| crystal | symmetry | functional | remark | enthalpy of formation [eV/atom] | measured |
|---|---|---|---|---|---|
| CaGaPb | P63/mmc, #194 | optB88-vdW | doubtful: it includes the strain energy of another functional's geometry | -0.44 | - |
| PbS | I4/mmm | AM05 | - | -0.52 | PbS (Fm-3m): formation enthalpy -100.4 kJ/mol, or -0.5203 eV/atom (298 K) |